Computed values

ThAl4C4 (space group I4/m), (130) surface
functional: r2SCAN+rVV10
ionization potential (IP): 4.28 eV